Calculated properties

Compound & Space group & Case & Functional & Remark & Result \\
\hline
polar orthorhombic (Pca21) HfO2 with Sr on 6.25% of the cation sites and W on 6.25% of the cation sites & - & stress-free, one quasi-random Hf28Sr2W2O64 cell, single domain, axis 1 the long one and 3 along the polarization as counted from fluorite & r2SCAN+rVV10 & not checked against measurements & piezoelectric tensor component d33 -2.6 pm/V; piezoelectric tensor component d31 -4.7 pm/V; piezoelectric tensor component d32 -1.5 pm/V; piezoelectric tensor component d15 -3.0 pm/V; piezoelectric tensor component d24 7.6 pm/V; d33,f with in-plane substrate clamping, along c -4.47 pm/V \\
t-KNbO3(001) (space group P4mm) between Rh-terminated RhAl(001) electrodes in short circuit & - & 16 cation layers, NbO2 below, KO above, CsCl-type RhAl lattice-matched to the film, abrupt interfaces, monodomain, polarization oriented toward the top interface, numbering from the bottom interface (P points away from it) & r2SCAN+rVV10 & not checked against measurements; the electrode is strained by up to 5.6% & layer-projected DOS at the Fermi energy, cation layer 1 0.26 per eV per cation; layer-projected DOS at the Fermi energy, cation layer 2 0.0055 per eV per cation; layer-projected DOS at the Fermi energy, cation layer 3 0.021 per eV per cation; layer-projected DOS at the Fermi energy, cation layer 4 0.00038 per eV per cation; layer-projected DOS at the Fermi energy, cation layer 5 0.0035 per eV per cation; layer-projected DOS at the Fermi energy, cation layer 6 7.6e-05 per eV per cation \\
aqueous cleavage of the Si-N bond of Si(OSi(OH)3)(OH)2-NHSiH3 (a cluster model of nitride with silica on it) by HF2⁻ with NH4⁺ & - & associative reaction path, 1 M etchant as a preformed complex, 3 added explicit waters & PBE0-D3(BJ)/SMD//B3LYP-D4 & this method missed its lab check; ωB97M-V's Si-N barriers are far below those from measured etch rates & maximum Gibbs energy rise from the reactants or any minimum to a later transition state at 25 °C 40.9 kJ/mol; decadic logarithm of the Eyring–Polanyi rate per bond in s⁻¹ at 25 °C with the pre-formed etchant complex at 1 mol dm⁻³ 5.6 \\
MgO & Fm-3m & interstitial O, charge -2, Td symmetry, local vibrational mode: the only one, 3-fold degenerate & r2SCAN meta-GGA & - & mode kinetic energy fraction on the 2nd-largest contributor of 3 nearby O atoms 0.04; modal KE fraction (nearby O, 3rd highest value of 3) 0.04 \\
amorphous In-Ga-Zn oxide (In:Ga:Zn = 1:3:6) & - & O atom (bonded to 4 Zn; 3.41 Å from the defect) at an O vacancy (charge 0; the missing O was bonded to 1 Ga and 2 Zn; nearest metals Zn at 1.3 Å, Ga at 1.6 Å, Ga at 2.8 Å, Zn at 2.9 Å and Zn at 3.4 Å) & r2SCAN meta-GGA & such values missed their lab check; a learned potential made the glass & ¹⁷O C_Q 3.04 MHz; electric field gradient asymmetry parameter 0.88 \\
titanium disilicide (TiSi2) & Cmcm, no. 63 & dissolved La, Δμi ≤ 0 and vacancy E_f ≥ 0 as the only bounds on the rich limits, no limits from other compounds & PBEsol on r2SCAN geometries & the same calculation in r2SCAN missed its lab check & Ti-rich equilibrium activation enthalpy of diffusion via V_Si, with its most stable site as the zero of energy 0.17 eV; Si-rich equilibrium activation enthalpy of diffusion via V_Si, with its most stable site as the zero of energy 3.70 eV \\
monoclinic HfO$_{2}$ & No. 14 & technetium substitutional on hafnium, charge +1, spin 1, about C1 symmetry, nucleus: O with 1 Tc at 2.08 Å and 3 Hf at 2.19 to 2.29 Å, 2.08 Å from the atom with the most spin & HSE06 hybrid DFT & - & ¹⁷O A-tensor eigenvalue of smallest magnitude -2.64 MHz; oxygen-17 hyperfine interaction tensor eigenvalue with the middle absolute value 4.48 MHz; largest-magnitude principal value of the ¹⁷O hyperfine tensor -7.91 MHz; core-polarization contribution to the ¹⁷O isotropic hyperfine coupling constant 2.20 MHz \\
gallium mononitride (GaN) & - & nearest-neighbor F_i–P_N pair, M_tot = 1 μ_B at q = +2, M_tot = 0 μ_B at q = +1, metastable state at q = +1 & r2SCAN meta-GGA & it has rearranged away from the named sites; one charge is never the lowest (negative U); such barriers missed their lab check, and real ones can be far lower & classical barrier to electron trapping by the defect in charge state +2, from configuration-coordinate curves 0.38 eV; Marcus-theory energy barrier to electron capture, initial charge +2 0.13 eV; hole capture barrier Eb (classical, CCD, initial charge state q = +1) 0.05 eV; ΔEb for h⁺ capture (Marcus), initial charge state +1 0.07 eV \\
zircon-type ZrSiO4 & - & point defect V_Zr, charge -1, spin 1/2, about C1 symmetry, nucleus: Si with 4 O at 1.61 to 1.70 Å, 1.7 Å from the atom with the most spin & PBEsol on HSE06 geometries & this charge is never the stable one; the state is in doubt; the isotropic part lacks core polarization & Si-29 contact hyperfine constant 27.8 MHz; silicon-29 dipolar hyperfine coupling constant (A∥ − A_iso)/2 -0.68 MHz \\
amorphous InGaZnO_x (In/Ga/Zn molar ratio 2/1/3) & - & O atom (bonded to 2 In and 1 Ga; to 2 In, 1 Ga and 1 Zn without the defect; 2.80 Å from the defect) at interstitial H (charge -1; as a hydroxyl; nearest metals Zn at 2.5 Å, Ga at 2.7 Å, Zn at 2.7 Å, In at 2.9 Å and In at 2.9 Å) & r2SCAN meta-GGA & such values missed their lab check; a learned potential made the glass; it may ionize in a larger cell; metals trap two of the electrons, and in HSE06 such forms are almost never as stable as charge +1; includes a lasting rearrangement of the glass & ¹⁷O C_Q 5.03 MHz; electric field gradient asymmetry parameter 0.06 \\
reaction Ru(Me-amd)2(CO)2(g) + 1/2 SiH(CH3)3(g) → Ru(s) + 1/2 Si(CH3)3(N(C(CH3)(NCH3))(CH3))(g) + 2 CH3NHCHCH2(g) + 2 CO(g) + 1/2 N2(g) & - & Me-amd: N,N'-dimethylacetamidinate & r2SCAN+rVV10//rev-vdW-DF2 & this method missed its lab check, putting depositions too far uphill & Gibbs free energy of reaction at 200 °C and 1 bar partial pressure of each gas 0.10 eV \\
aluminium nitride (AlN) & - & point defect Ca_Al, charge +1, spin 1, about Cs symmetry, nucleus: Al with 4 N at 1.85 to 1.94 Å, 1.94 Å from the atom with the most spin, mean of 2 alike & HSE06 hybrid DFT & - & ²⁷Al CQ 9.41 MHz; asymmetry parameter η 0.44; atomic spin population (Voronoi partitioning) -0.002 electrons; l = 0 projected spin population in the atom's PAW sphere -0.003 electrons; p-projected spin magnetization within the atom's PAW sphere -0.005 electrons; integrated d spin density inside the atomic PAW sphere 0.003 electrons \\